[r2SCAN with HSE06 band edges] Hf3TiO8 (P-1, no. 2), Gd-on-Hf substitution (Gd_{Hf}), most favourable growth environment for this defect, position 2i, (x, y, z) = (0.22, 0.29, 0.48): formation energy with Fermi level in mid gap = 0.88 eV
[r2SCAN with HSE06 band edges] scheelite-type YVO4 (I41/a), Mo on V's site, in the growth that favours it most (remark: further charges may be stable): formation energy with Fermi level in mid gap = -1.10 eV